Sc7Pd39AlSn8Si (space group Imm2) by DFT-r2SCAN -> average volume per atom 17.0 A^3/atom
TiBeN2 (space group No. 33) by DFT-r2SCAN -> average volume per atom 9.6 A^3/atom